Ga4Se2STe3 (Cm) was studied in PBE+D3 (remark: doubtful: it includes the strain energy of another functional's geometry), where its Ga₄Se₃Te₃–Ga₄S₃Te₃ mixing energy (Cm endmembers as reference) equals -15.8 meV/atom.